Q: What does PET-OMAD-S (machine-learned potential) give for Al<sub>2</sub>SSe<sub>2</sub> [Cm]?
A: The average volume per atom is 23.4 Å^3/atom.

Q: What does HSE06 hybrid DFT give for intermetallic HfTa<sub>4</sub>Mo [P-1]?
A: The average volume per atom is 18.3 Å^3/atom.

Q: What does HSE06 hybrid DFT give for Ge5Si2C [Cmm2] (at 4 GPa)?
A: The average volume per atom is 18.1 Å^3/atom.

Q: What does HSE06 hybrid DFT give for GaInPAs [R3m] (-1.5% (0001) biaxial strain)?
A: The average volume per atom is 23.8 Å^3/atom.

Q: What does PBEsol+D3 give for lutetium aluminum silicide (LuAl<sub>2</sub>Si<sub>2</sub>) [P-3m1] (+0.8% (0001) biaxial strain)?
A: The average volume per atom is 18.7 Å^3/atom.

Q: What does HSEsol give for SbTe [I4/mmm]?
A: The average volume per atom is 30.3 Å^3/atom.

Task: estimate the HSE06 hybrid DFT result for Ba<sub>4</sub>AsSe<sub>2</sub>I [P2/m].
Answer: average volume per atom 38.8 Å^3/atom

Task: estimate the SevenNet-0 (machine-learned potential) result for Sr<sub>2</sub>GeO<sub>4</sub> [Fddd].
Answer: average volume per atom 16.6 Å^3/atom

Q: What does DFT (PBEsol) give for Cd<sub>2</sub>STe [R-3m]?
A: The average volume per atom is 23.2 Å^3/atom.

Q: What does DFT (PBEsol) give for CaNi [P63/mmc]?
A: The average volume per atom is 21.1 Å^3/atom.

Q: What does DFT (PBEsol) give for strontium tantalum niobium fluoride (Sr<sub>2</sub>TaNbF<sub>14</sub>) [Pm]?
A: The average volume per atom is 13.1 Å^3/atom.

Task: estimate the HSE06 hybrid DFT result for barium ruthenium zinc nitride (Ba<sub>2</sub>RuZnN) [P4/mmm].
Answer: average volume per atom 25.0 Å^3/atom